First-principles data

HSE06 gives C_O+H near the a-SiO2/a-InGaZnO4 interface (model 2) (6.6 Å into the amorphous InGaZnO4 from interface 1) (remark: one site in one model; the glass itself may hold the carrier; the passivant doesn't stay bonded at the defect; includes a wider rearrangement of the stack; an unsure charge correction; its depth differs with its charge; this method missed its lab check) a (+7/-1) charge transition level above the VBM of amorphous InGaZnO4 of 2.61 eV.